Calculated properties

With GGA-PBEsol, we obtain for Au2ZnO4 in I41/a an electron effective mass m* of 1.33 mₑ.
With r2SCAN meta-GGA, we obtain for Mg5HgSTe5 in Pmm2 (on the lattice of Cd5HgSTe5) an electron effective mass m* of 0.20 mₑ.
With GGA-PBEsol, we obtain for cubic Ca₂TiSnO₆ in Fm-3m, cubic (cell parameters taken from Pb₂TiSnO₆) (remark: doubtful) an electron effective mass m* of 2.28 mₑ.
Calculations on In3Al3P2As4 in P3m1 (-1.5% biaxial strain in the (0001) plane) with GGA-PBEsol yield an electron effective mass m* of 0.06 mₑ.
With rev-vdW-DF2, we obtain for InSiS3 in P-31m an electron effective mass m* of 0.19 mₑ.
With r2SCAN meta-GGA, we obtain for triclinic Ag₂Zn₂AlGaSe₆ in P1, triclinic an electron effective mass m* of 0.13 mₑ.
With HSE06 hybrid DFT, we obtain for tetragonal Mg₃Hg₂S₅ in I-4m2, tetragonal an electron effective mass m* of 0.24 mₑ.
With r2SCAN+D3(BJ), we obtain for C6H10N4O in P-1 (at 0.5 GPa) (remark: doubtful) an electron effective mass m* of 3.20 mₑ.
Calculations on C14H16N2S6 in P-1 (at 4 GPa) with MVS yield an electron effective mass m* of 1.34 mₑ.
With r2SCAN meta-GGA, we obtain for rhombohedral Ca₄N₂HBr in R-3m, rhombohedral an electron effective mass m* of 0.82 mₑ.
Calculations on monoclinic GeSi₅ in P2/c, monoclinic (+3% biaxial strain in (001), no Poisson relaxation) with HSE06 hybrid DFT yield an electron effective mass m* of 0.28 mₑ.
With r2SCAN meta-GGA, we obtain for orthorhombic InGa₄P₂As₃ in Imm2, orthorhombic (-4.5% biaxial strain in (001), no Poisson relaxation) an electron effective mass m* of 0.33 mₑ.
With GGA-PBEsol, we obtain for InCuPbS3 in Cmcm an electron effective mass m* of 0.29 mₑ.
With SG4, we obtain for trigonal Cd₂Be₄Se₃Te₃ in P3m1, trigonal an electron effective mass m* of 0.16 mₑ.
With optPBE-vdW, we obtain for cubic Cs₂KMoBr₆ in Fm-3m, cubic (remark: doubtful) an electron effective mass m* of 1.93 mₑ.
With r2SCAN meta-GGA, we obtain for rhombohedral LiTePSe in R3m, rhombohedral (remark: doubtful: the gap is so narrow that the bands may be inverted) an electron effective mass m* of 0.07 mₑ.